DFT results

Within r2SCAN with HSE06 band edges, Sc on Hf's site in Na5Hf2F13 (C2/m) (remark: further charges may be stable) is found to have an unpaired-spin count for q = 0 of 1 and an unpaired-spin count for q = -1 of 0.00.

Within r2SCAN+rVV10 with HSE06 band edges, Sn vacancy in Ba13Sn8Si6As22 (I-42m) is found to have an unpaired-spin count for q = +2 of 0.00, an unpaired-spin count for q = +1 of 1, an unpaired-spin count for q = 0 of 0.00 and an unpaired-spin count for q = -2 of 0.00.

Sr vacancy in Sr2GaSbO6 (I4/m) was studied in r2SCAN with HSE06 band edges, where its unpaired-spin count for q = -1 equals 1 and its unpaired-spin count for q = -2 equals 0.00.

Within r2SCAN with HSE06 band edges, As(Se) in Hf2N2Se (No. 194) is found to have an unpaired-spin count for q = +1 of 0.00, an unpaired-spin count for q = 0 of 1 and an unpaired-spin count for q = -1 of 0.00.

C(As) in LaAs2 (lanthanum diarsenide) (No. 14) (site 4e at 0.28 0.62 0.45) was studied in r2SCAN+rVV10 with HSE06 band edges, where its unpaired-spin count for q = +1 equals 0.00, its unpaired-spin count for q = 0 equals 1 and its unpaired-spin count for q = -1 equals 0.00.

Within r2SCAN with HSE06 band edges, V(O) in Ca5(BO3)3F (No. 8) (site 4b at 0.43 0.23 0.24) (remark: further charges may be stable) is found to have an unpaired-spin count for q = +2 of 0.00, an unpaired-spin count for q = +1 of 1 and an unpaired-spin count for q = 0 of 0.00.

Within r2SCAN with HSE06 band edges, N on O's site in BiBO3 (P21/c) (site 4e at 0.26 0.02 0.36) is found to have an unpaired-spin count for q = +1 of 0.00, an unpaired-spin count for q = 0 of 1 and an unpaired-spin count for q = -1 of 0.00.

Within r2SCAN with HSE06 band edges, C(O) in 2H delafossite copper indium oxide is found to have an unpaired-spin count for q = 0 of 2 and an unpaired-spin count for q = -1 of 1.